DFT results

We ran rev-vdW-DF2 on cyclopentadienyl on the Rh(100) surface (lateral cell area: 1.16 nm²) (remark: not checked against measurements) and found that its average formation energy per adsorbate at a coverage of 0.9 nm⁻², relative to gas-phase CH4 and H2 is 3.15 eV, its average formation energy per adsorbate at a coverage of 1.7 nm⁻², relative to gas-phase CH4 and H2 is 3.20 eV, its average formation energy per adsorbate at a coverage of 2.6 nm⁻², relative to gas-phase CH4 and H2 is 3.33 eV and its average formation energy per adsorbate at a coverage of 3.4 nm⁻², relative to gas-phase CH4 and H2 is 3.39 eV.